Calculated properties

The etch step (*O)3Si(OH) + HF(g) + HF(g) → (*O)3SiF + HF(g) + H2O(g) (HF replacing OH, with a second HF as the proton's relay) on hydroxylated α-cristobalite SiO2(101) surface with a single-silanol density of 4.9 OH/nm² (1.63 nm² slab cell) was studied in ωB97M-V//r2SCAN+rVV10 (remark: not checked against measurements), where its pre-reaction coadsorption energy of both molecules, negative when bound equals -1.00 eV, its energy of the separated products relative to the separated reactants equals -0.31 eV, its energy of the adsorbed product state with respect to the separated reactants equals -1.55 eV and its energy required to desorb both product molecules into the gas phase equals 1.23 eV.